- adlayer of cymene on Ru(0001), 1.59 nm² cell, cymene: p-cymene: rev-vdW-DF2 (remark: not checked against measurements) ΔE_ads per adsorbate (mean, 0.6 nm^-2, negative = exothermic) -2.75 eV, ΔE_ads per adsorbate (mean, 1.3 nm^-2, negative = exothermic) -2.58 eV, ΔE_ads per adsorbate (mean, 1.9 nm^-2, negative = exothermic) -2.39 eV
- monoclinic hafnium dioxide in No. 14, B_{i} defect, charge state +3, C1 symmetry: DFT (r2SCAN) (remark: the structure may be metastable in r2SCAN) average B–O bond length over 2 bonds to the defect B 1.443 Å, total magnetic moment (spin contribution) 0 μB
- α-cristobalite SiO2(101) surface with 4.9 single silanols/nm², etch step (*O)3SiH + HF(g) + H2O(g) → (*O)2SiHF + *OH + H2O(g) (HF breaking the Si-O back bond, with H2O as the proton's relay), in-plane cell area of 1.63 nm²: r2SCAN+rVV10 (remark: not checked against measurements) energy of co-adsorption of both molecules prior to reaction (exothermic negative) -1.36 eV, E_rxn (non-interacting products minus non-interacting reactants) -0.02 eV, rxn energy (sep. reactants → sep. products, best site found) -0.51 eV, reaction energy ΔE_r (free reactants to adsorbed products, desorption excluded) -0.55 eV
- diamond cubic Si in Fd-3m, Fe on Si's site, charge -1, spin 5/2, about Td symmetry, nucleus: Si with 4 Si at 2.34 to 2.36 Å, 3.86 Å from the atom with the most spin, mean of 12 alike: DD-PBE0 on HSE06 geometries (remark: the isotropic part lacks core polarization) isotropic HFCC of ²⁹Si -4.21 MHz, silicon-29 dipolar hyperfine coupling constant (A∥ − A_iso)/2 -0.75 MHz
- H adsorbed on clean Pd(111), coverage 22.9 nm⁻², reaction H(g) → H(surface), cell area 0.79 nm²: r2SCAN+rVV10 (remark: this method missed its lab check; its electronic state is in doubt; r2SCAN+rVV10's magnetism here may be an artefact) average reaction energy from zero to this coverage -2.75 eV
- monoclinic gallia, Ni_{Ga} defect, octahedral Ga site, charge -1, 2 unpaired electrons, no free-carrier scattering, 1e20 defects/cm³: HSE06 (partly with r2SCAN force constants) + T-matrix and Boltzmann transport (remark: the same calculation in r2SCAN missed its lab check on dopants that give free carriers; the defect's scattering is probably a little low; leaves out scattering by the defect's spin or reorientation; the longest shear waves are probably too slow) mean inverse phonon lifetime at 1 THz from defect-induced force-constant changes alone 0.040 ns⁻¹
- β-Si3N4(0001) surface with 6.0 F atoms and 6.0 NH groups per nm², etch step (*N)2(*NH)SiF + CH3F(g) → (*N)2SiF2 + *NH(CH3) (CH3F breaking the Si-N back bond (to *NH)), in-plane cell area of 1.50 nm²: RPBE//r2SCAN+rVV10 (remark: r2SCAN+rVV10 missed its lab check on barriers; a lower path may exist) barrier height ΔE‡ above the adsorbed pre-reaction complex 4.00 eV, transition-state energy minus the sum of the isolated reactant energies 4.08 eV, E_a,rev (from an intermediate) 1.90 eV, overall activation barrier ΔE‡ (largest uphill difference between any state and a subsequent one) 4.08 eV
- a-InGaZnO4 obtained at a quenching rate of 270 K ps⁻¹, O atom (bonded to 3 Ga and 1 Zn; to 2 Ga and 1 Zn without the defect; 2.48 Å from the defect) at interstitial H (charge -1; as H on metal; nearest metals Ga at 1.7 Å, In at 2.0 Å, In at 2.7 Å, Ga at 3.1 Å and Ga at 3.1 Å): DFT (r2SCAN) (remark: not checked against measurements; a learned potential made the glass; usually not the lowest form at this charge; without the cell's charged background, about 0.2 eV higher per unit of positive charge; with the core hole its sign may differ) initial-state O 1s binding energy relative to the average for oxygen in the defect-free film 0.40 eV, initial-state oxygen 1s core-electron binding energy minus that of the same atom without the defect -0.17 eV
- the reaction 6 Al(N(CH3)2)3(g) + TiCpCl3(g) → Al3Ti(s) + 3 AlCl(g) + 18 CH3NCH2(g) + 5/2 C2H2(g) + 9 H2(g): ωB97M-V with measured sublimation enthalpies and rev-vdW-DF2's formation energy of the solid (remark: this method missed its lab check) enthalpy of reaction at 298 K 33.59 eV
- hydrolytic cleavage of the aluminum–nitrogen bond of the AlN model compound Al(OH)2(H2O)-NHAl(OH)2(H2O) by H3O⁺ in aqueous acid, extra explicit H2O: 3, etchant: 1 mol/L, reaction type: hydrolysis: DLPNO-CCSD(T)/CBS//B3LYP-D4 plus ωB97M-V/SMD solvation (remark: this method missed its lab check; the change with temperature is unreliable; the metal has fewer neighbors than in many solids, so may react far more easily than its film; the metal may hold too few waters; ωB97M-V's barriers on metals are below measured ones; forms with a further bridge, which can be much lower, were left out) per-bond log10 TST rate (rate in s⁻¹) for 1 M etchant at T = 80 °C 3.4, per-bond log10 TST rate (rate in s⁻¹) for 1 M etchant at T = 160 °C 4.7
- an isolated pair of neutral Ga and Re atoms, lowest electronic state found, spin-unrestricted: scalar-relativistic r2SCAN S² expectation value at an internuclear distance of 0.8 Å 0.00, S² expectation value at an internuclear distance of 0.9 Å 0.00, S² expectation value at an internuclear distance of 1 Å 0.00, S² expectation value at an internuclear distance of 1.1 Å 0.00, S² expectation value at an internuclear distance of 1.2 Å 2.02, S² expectation value at an internuclear distance of 1.3 Å 2.01
- amorphous mixed oxide of indium, gallium and zinc in the atomic proportions 5:1:6, Ga atom (bonded to 4 O at 1.81 to 1.88 Å), pristine, quenched model 2: r2SCAN with semicore states (remark: such values missed their lab check; a learned potential made the glass) C_Q(⁷¹Ga) -25.5 MHz
- the reaction AlClI3* → AlClI2* + I* on Al/Co-terminated CoAl(110): harmonic transition-state theory on rev-vdW-DF2 (remark: this method missed its lab check on barriers; an adsorbate has partly split; the saddle is mainly another motion than the bond's breaking) log10(k_rev/s⁻¹) at 300 °C, per site at unit coverages -3.2
- aqueous-phase Si–O bond rupture by HF2⁻ in a strained SiO2 model (Si(OH)2-O unit of the Si(OH)2O(SiH2O)2 ring), 3 added explicit waters, c(etchant) = 1 mol/L, along the associative path: ωB97M-V/SMD//B3LYP-D4 (remark: this method missed its lab check; the change with temperature is unreliable) Gibbs energy of activation at 80 °C taken as the largest increase from the reactants or any preceding minimum 49.2 kJ mol⁻¹, per-bond log10 TST rate (rate in s⁻¹) for 1 M etchant at T = 80 °C 5.6
- gas-phase formation of TaHI4 and AlH2I from TaI5 and AlH3 via ligand exchange: r2SCAN-D4//ωB97X-D3(BJ) (remark: not checked against measurements) reaction enthalpy ΔH_r (298 K) -58.2 kJ mol⁻¹
- BOC(CH3)(CHC(CH3)(O))(ads) on Rh(111): rev-vdW-DF2 net charge of the adsorbed species by Bader analysis -0.19 e, ΔWF on adsorption, 1.01 nm² per adsorbate -0.66 eV, highest harmonic wavenumber of the adsorbate 3045 cm^-1